When C8H6F3NO [P-1] (at 4.5 GPa) is calculated with r2SCAN+D3(BJ), the lowest optical phonon frequency at Γ (imaginary shown as negative) is 66.10 1/cm. When LiRhSe2 [P-3m1] is calculated with PET-OMAD-S (machine-learned potential), the lowest optical phonon frequency at Γ (imaginary shown as negative) is 177.9 1/cm. When CS2 [Pnma] (at 2 GPa) is calculated with HSE06+D3, the lowest optical phonon frequency at Γ (imaginary shown as negative) is 31.92 1/cm. We ran SevenNet-l3i5 (machine-learned potential) on Zr₂FeCo₂ [Immm, orthorhombic] and found that its lowest optical phonon frequency at Γ (imaginary shown as negative) is 73.67 1/cm. We ran PET-OMAD-S (machine-learned potential) on BaCaMg₄Sb₄ [Cmmm, orthorhombic] and found that its lowest optical phonon frequency at Γ (imaginary shown as negative) is -38.47 1/cm. We ran HSE06 hybrid DFT on CuRu₄Ni₃ [P2/m, monoclinic] and found that its lowest optical phonon frequency at Γ (imaginary shown as negative) is 57.18 1/cm. We ran r2SCAN meta-GGA on Sc2GaAlN4 [I-4] (+3% uniaxial strain along [110]) and found that its lowest optical phonon frequency at Γ (imaginary shown as negative) is 231.0 1/cm, its orientationally averaged electronic relative permittivity εr,∞ is 5.725 and its zero-frequency electronic refractive index (directional average) is 2.393. We ran SevenNet-0 (machine-learned potential) on Rh₃Ag₂In [P4/mmm, tetragonal] and found that its lowest optical phonon frequency at Γ (imaginary shown as negative) is 89.19 1/cm. When SnHg₄S₅ [P3m1, trigonal] is calculated with PET-OMAD-S (machine-learned potential), the lowest optical phonon frequency at Γ (imaginary shown as negative) is -37.66 1/cm. When MgMnCuPt [F4̄3m, cubic] is calculated with HSE06 hybrid DFT (remark: not the ground state), the lowest optical phonon frequency at Γ (imaginary shown as negative) is 100.9 1/cm. When Cd₂Hg₂SeTe₃ [P3m1, trigonal] is calculated with MACE-MPA-0 (machine-learned potential), the lowest optical phonon frequency at Γ (imaginary shown as negative) is 20.28 1/cm. When Ti4W5 [P-3m1] is calculated with DFT (PBEsol), the lowest optical phonon frequency at Γ (imaginary shown as negative) is 79.06 1/cm.